DFT results

Calculations on Na2Pa2Te5 (space group Cmce) with r2SCAN+rVV10 yield an energy of formation of -1.1 eV per atom. With r2SCAN, we obtain for Nb2Co2Ir (space group P4/mbm) a mean Bader basin volume (Nb) of 12.6 Å³, a mean Bader basin volume (Co) of 12.6 Å³ and a mean Bader basin volume (Ir) of 20.2 Å³. Calculations on Sr5LaMg6 (space group Immm) with r2SCAN yield an interband ε2 (3 eV) of 5.8 and an interband ε2 (5 eV) of 1.9. Calculations on Na2PuBr2Cl4 (space group C2/m) with r2SCAN+U yield an electrons per atom (filled shells, Pu 6d) of 2.2, an electrons per atom (filled shells, Pu 5f) of 4.8, a band centre from the valence band top (filled shells, Pu 5f) of -2.04 eV, an electrons per atom (filled shells, Br 4p) of 5.4, a band centre from the valence band top (filled shells, Br 4p) of -1.23 eV and an electrons per atom (filled shells, Cl 3p) of 5.4. Calculations on Ba3Fe2NpO9 (space group P-3m1) with r2SCAN+U yield a net moment of 0.0 μB per atom. Calculations on SmCuCd (space group P-62m) with r2SCAN yield an absorption of a small sphere in water (400 to 700 nm) of 20 μm²/μm³ and an absorption of a small sphere in water (700 to 1350 nm) of 7.2 μm²/μm³. Calculations on Sr3Pd2Al2 (space group Pbcm) with r2SCAN yield a resistivity times mean free path along worst axis of 69.3 ×10⁻¹⁶ Ω m². With r2SCAN, we obtain for Pd2Se3 (space group R-3c) a permittivity at 633 nm (ε1) of -1.4 and a permittivity at 633 nm (ε2) of 21. With r2SCAN+rVV10, we obtain for K4CuAgSb2 (space group C2/m) an elastic constant (C46) of -0.6 GPa. With r2SCAN, we obtain for La5AgSn2 (space group I4/mmm) an interband ε2 (3 eV) of 11 and an interband ε2 (5 eV) of 7.2. Calculations on RbVOF3 (space group Pbam) with r2SCAN+U yield an electron mass (along c) of 3.0 m_e. Calculations on Pd4SnAs (space group Pnma) with r2SCAN yield a states at Fermi level with spin-orbit coupling of 0.28 per eV per atom. With r2SCAN+rVV10, we obtain for C7H13EuN2O12 (space group P-1) a magnetisation of 0.22 T. With r2SCAN, we obtain for gamma2-CoZn13 an elastic constant (C11) of 175 GPa, an elastic constant (C12) of 92.2 GPa, an elastic constant (C13) of 66.3 GPa, an elastic constant (C22) of 123 GPa, an elastic constant (C23) of 79.0 GPa and an elastic constant (C33) of 163 GPa. Calculations on C14H10N2O5Zn (space group P2/c) with r2SCAN+rVV10 yield a volume of 10 Å³ per atom. With r2SCAN+rVV10, we obtain for Rb2TlRuCl6 (space group I4/m) an energy above hull of 41 meV/atom, a cohesive energy of 3.36 eV/atom, a density of 3.96 g/cm³ and a formation energy with spin-orbit coupling of -1.485 eV/atom.